We ran DD-r2SCAN on N on O's site in HfZrO4 in Pc (on the O site with 2 Hf + 2 Zr neighbours at a mean 2.19 Å, and after taking an electron on the O site with 2 Hf + 2 Zr neighbours at a mean 2.19 Å, net spin 0 μB at charge +5 and 1 μB at charge +4, in a metastable form at charge +4) (remark: it has rearranged away from the named sites; one charge is never the lowest (negative U); an unsure charge correction; a lower structure may be missing; the host also self-traps holes; such values missed their lab check) and found that its vertical luminescence energy for valence-band hole capture, initial defect charge +4 is 2.82 eV and its vertical optical ionization energy, hole to the valence band, initial charge state +5 is 5.51 eV.
When rhodium at the tin position (RhSn) in rutile tin dioxide (total magnetic moment 2 μB for q = +1 and 1 μB for q = 0) is calculated with DD-r2SCAN (remark: such values missed their lab check), the photon energy of vertical emission on electron capture at charge +1, if radiative is 1.96 eV, the optical ionization energy (vertical) for electron detrapping from charge 0 is 3.30 eV, the vertical luminescence energy for valence-band hole capture, initial defect charge 0 is 0.69 eV and the vertical optical ionization energy, hole to the valence band, initial charge state +1 is 2.03 eV.
We ran HISS on Cl on C's site next to vanadium (V, which isn't a vacancy) on Si's site in 4H-SiC in P63mc (on the quasi-cubic site of C and the quasi-cubic site of Si, net spin 3 μB at charge +1 and 2 μB at charge 0) (remark: the spin is unsure; a lower electronic state was found; such values missed their lab check) and found that its photon energy of vertical emission on electron capture at charge +1, if radiative is 0.21 eV, its optical ionization energy (vertical) for electron detrapping from charge 0 is 1.17 eV, its vertical luminescence energy for valence-band hole capture, initial defect charge 0 is 2.51 eV and its vertical optical ionization energy, hole to the valence band, initial charge state +1 is 3.47 eV.
When the fluorine-fluorine pair (F_O–Fᵢ) in IGZO in #10 (cation-ordered structure, O site coordinated by 2 Ga + 2 Zn, average distance 1.99 Å, total magnetic moment 2 μB for q = +2 and 1 μB for q = +1, metastable configuration for q = +1) is calculated with DD-r2SCAN (remark: such values missed their lab check), the photon energy of vertical emission on electron capture at charge +2, if radiative is 1.98 eV and the vertical optical ionization energy, hole to the valence band, initial charge state +2 is 2.10 eV.
When osmium at the titanium position (OsTi) in antiferrodistortive strontium titanate (total magnetic moment 1 μB for q = +3 and 2 μB for q = +2) is calculated with HISS (remark: depends on the cell's size; may include a distortion of the host itself; such values missed their lab check), the photon energy of vertical emission on electron capture at charge +3, if radiative is 1.95 eV, the optical ionization energy (vertical) for electron detrapping from charge +2 is 3.81 eV, the vertical luminescence energy for valence-band hole capture, initial defect charge +2 is 0.25 eV and the vertical optical ionization energy, hole to the valence band, initial charge state +3 is 2.11 eV.
We ran HSE06 hybrid DFT on nickel at the titanium position (NiTi) in anatase titanium dioxide in #141 (total magnetic moment 2 μB for q = +2 and 1 μB for q = +1) (remark: the same atoms are lower as another defect; such energies were too low in their lab check) and found that its photon energy of vertical emission on electron capture at charge +2, if radiative is 1.88 eV.
We ran HISS on the calcium-vacancy pair (CaGa–VGa) in wurtzite gallium nitride in #186 (total magnetic moment 0 μB for q = 0 and 1 μB for q = -1) (remark: a lower electronic state was found; such values missed their lab check) and found that its photon energy of vertical emission on electron capture at charge 0, if radiative is 0.90 eV, its optical ionization energy (vertical) for electron detrapping from charge -1 is 3.12 eV, its vertical luminescence energy for valence-band hole capture, initial defect charge -1 is 0.93 eV and its vertical optical ionization energy, hole to the valence band, initial charge state 0 is 3.16 eV.
When tungsten at the germanium position (WGe) in tetragonal germanium dioxide (total magnetic moment 0 μB for q = +2 and 1 μB for q = +1) is calculated with HISS (remark: such values missed their lab check), the photon energy of vertical emission on electron capture at charge +2, if radiative is 2.12 eV, the optical ionization energy (vertical) for electron detrapping from charge +1 is 4.05 eV, the vertical luminescence energy for valence-band hole capture, initial defect charge +1 is 0.99 eV and the vertical optical ionization energy, hole to the valence band, initial charge state +2 is 2.92 eV.
When iridium at the zirconium position (IrZr) in m-zirconia (total magnetic moment 2 μB for q = +1 and 1 μB for q = 0) is calculated with HSE06 hybrid DFT (remark: the spin is unsure; the host also self-traps holes; such energies were too low in their lab check), the vertical luminescence energy for valence-band hole capture, initial defect charge 0 is 0.92 eV and the vertical optical ionization energy, hole to the valence band, initial charge state +1 is 2.61 eV.
When Re on Zn's site in wurtzite ZnO in P63mc (net spin 1 μB at charge +4 and 2 μB at charge +3) is calculated with DD-r2SCAN (remark: an unsure charge correction; such values missed their lab check), the photon energy of vertical emission on electron capture at charge +4, if radiative is 1.93 eV and the vertical optical ionization energy, hole to the valence band, initial charge state +4 is 1.42 eV.
We ran DD-r2SCAN on technetium at the aluminum position (TcAl) in wurtzite aluminum nitride in #186 (spin magnetic moments of 4 and 5 μB in charge states 0 and -1, respectively, metastable in charge state 0) (remark: such values missed their lab check) and found that its photon energy of vertical emission on electron capture at charge 0, if radiative is 1.76 eV, its optical ionization energy (vertical) for electron detrapping from charge -1 is 3.65 eV, its vertical luminescence energy for valence-band hole capture, initial defect charge -1 is 3.00 eV and its vertical optical ionization energy, hole to the valence band, initial charge state 0 is 4.89 eV.
We ran HSE06 hybrid DFT on lead at the gallium position (PbGa) in monoclinic gallium oxide (Ga sublattice position coordinated by 6 O atoms, mean separation 2.00 Å, total spin magnetization 0 μB (charge state +1), 1 μB (charge state 0)) (remark: one charge is never the lowest (negative U); the host also self-traps holes; such energies were too low in their lab check) and found that its vertical luminescence energy for valence-band hole capture, initial defect charge 0 is 2.17 eV.
When nitrogen at the oxygen position (NO) in theta-alumina (3-fold Al-coordinated O site, mean distance 1.79 Å, total magnetic moment 1 μB for q = 0 and 0 μB for q = -1, metastable configuration for q = -1) is calculated with DD-r2SCAN (remark: such values missed their lab check), the photon energy of vertical emission on electron capture at charge 0, if radiative is 2.65 eV, the optical ionization energy (vertical) for electron detrapping from charge -1 is 5.44 eV, the vertical luminescence energy for valence-band hole capture, initial defect charge -1 is 3.22 eV and the vertical optical ionization energy, hole to the valence band, initial charge state 0 is 6.00 eV.
We ran DD-r2SCAN on nitrogen at the oxygen position (NO) in hexagonal lanthanum oxide in #164 (spin magnetic moments of 0 and 1 μB in charge states +7 and +6, respectively, metastable in charge state +6) (remark: it has rearranged away from the named sites; one charge is never the lowest (negative U); an unsure charge correction; such values missed their lab check) and found that its photon energy of vertical emission on electron capture at charge +7, if radiative is 0.72 eV and its optical ionization energy (vertical) for electron detrapping from charge +6 is 3.13 eV.
We ran HSE06 hybrid DFT on antimony at the yttrium position (SbY) in cubic yttrium oxide in #206 (Y sublattice position coordinated by 6 O atoms, mean separation 2.28 Å, total spin magnetization 0 μB (charge state +2), 1 μB (charge state +1)) (remark: one charge is never the lowest (negative U); the host also self-traps holes; such energies were too low in their lab check) and found that its vertical luminescence energy for valence-band hole capture, initial defect charge +1 is 1.98 eV and its vertical optical ionization energy, hole to the valence band, initial charge state +2 is 4.92 eV.
When germanium at the zinc position (GeZn) in cubic zinc telluride (total magnetic moment 1 μB for q = +1 and 0 μB for q = 0) is calculated with HSE06 hybrid DFT (remark: such energies were too low in their lab check), the photon energy of vertical emission on electron capture at charge +1, if radiative is 1.13 eV, the optical ionization energy (vertical) for electron detrapping from charge 0 is 1.65 eV, the vertical luminescence energy for valence-band hole capture, initial defect charge 0 is 0.60 eV and the vertical optical ionization energy, hole to the valence band, initial charge state +1 is 1.11 eV.
We ran r2SCAN meta-GGA on the fluorine-hafnium pair (FO–HfSi) in alpha-quartz silica (spin magnetic moments of 1 and 0 μB in charge states 0 and -1, respectively, metastable in charge state 0) (remark: one charge is never the lowest (negative U); it has rearranged away from the named sites; such energies were too low in their lab check) and found that its photon energy of vertical emission on electron capture at charge 0, if radiative is 0.06 eV, its optical ionization energy (vertical) for electron detrapping from charge -1 is 4.84 eV, its vertical luminescence energy for valence-band hole capture, initial defect charge -1 is 1.77 eV and its vertical optical ionization energy, hole to the valence band, initial charge state 0 is 6.55 eV.
When interstitial W in monoclinic HfO2 in P21/c (net spin 1 μB at charge +5 and 0 μB at charge +4) is calculated with HISS (remark: the spin is unsure; an unsure charge correction; such values missed their lab check), the photon energy of vertical emission on electron capture at charge +5, if radiative is 3.31 eV and the optical ionization energy (vertical) for electron detrapping from charge +4 is 5.12 eV.
We ran HSE06 hybrid DFT on an indium antisite on the phosphorus site (InP) in ZB indium phosphide (total magnetic moment 2 μB for q = 0 and 1 μB for q = -1) (remark: such energies were too low in their lab check) and found that its photon energy of vertical emission on electron capture at charge 0, if radiative is 0.09 eV, its optical ionization energy (vertical) for electron detrapping from charge -1 is 0.59 eV, its vertical luminescence energy for valence-band hole capture, initial defect charge -1 is 0.75 eV and its vertical optical ionization energy, hole to the valence band, initial charge state 0 is 1.26 eV.
We ran HSE06 hybrid DFT on an aluminum-vacancy complex (AlC–VC) in diamond (carbon) (total magnetic moment 1 μB for q = 0 and 2 μB for q = -1) (remark: such energies were too low in their lab check) and found that its photon energy of vertical emission on electron capture at charge 0, if radiative is 3.82 eV, its optical ionization energy (vertical) for electron detrapping from charge -1 is 4.08 eV, its vertical luminescence energy for valence-band hole capture, initial defect charge -1 is 1.21 eV and its vertical optical ionization energy, hole to the valence band, initial charge state 0 is 1.47 eV.
When C on O's site in MgO in Fm-3m (net spin 2 μB at charge 0 and 1 μB at charge -1) is calculated with HISS (remark: such values missed their lab check), the photon energy of vertical emission on electron capture at charge 0, if radiative is 2.05 eV, the optical ionization energy (vertical) for electron detrapping from charge -1 is 4.61 eV, the vertical luminescence energy for valence-band hole capture, initial defect charge -1 is 3.20 eV and the vertical optical ionization energy, hole to the valence band, initial charge state 0 is 5.76 eV.
When interstitial B in BN in F-43m (net spin 0 μB at charge +1 and 1 μB at charge 0, in a metastable form at charge +1) is calculated with HSE06 hybrid DFT (remark: such energies were too low in their lab check), the photon energy of vertical emission on electron capture at charge +1, if radiative is 0.63 eV, the optical ionization energy (vertical) for electron detrapping from charge 0 is 4.05 eV, the vertical luminescence energy for valence-band hole capture, initial defect charge 0 is 1.74 eV and the vertical optical ionization energy, hole to the valence band, initial charge state +1 is 5.15 eV.
When the germanium-hafnium pair (GeSi–HfSi) in beta-silicon nitride (total magnetic moment 0 μB for q = 0 and 1 μB for q = -1) is calculated with HISS (remark: one charge is never the lowest (negative U); the pair isn't bound at some charges; such values missed their lab check), the photon energy of vertical emission on electron capture at charge 0, if radiative is 0.43 eV, the optical ionization energy (vertical) for electron detrapping from charge -1 is 2.49 eV, the vertical luminescence energy for valence-band hole capture, initial defect charge -1 is 4.13 eV and the vertical optical ionization energy, hole to the valence band, initial charge state 0 is 6.20 eV.
When vanadium (V, which isn't a vacancy) on Al's site in rhombohedral LaAlO3 in R-3c (net spin 0 μB at charge +2 and 1 μB at charge +1) is calculated with HSE06 hybrid DFT (remark: such energies were too low in their lab check), the photon energy of vertical emission on electron capture at charge +2, if radiative is 2.94 eV, the optical ionization energy (vertical) for electron detrapping from charge +1 is 4.80 eV, the vertical luminescence energy for valence-band hole capture, initial defect charge +1 is 0.67 eV and the vertical optical ionization energy, hole to the valence band, initial charge state +2 is 2.53 eV.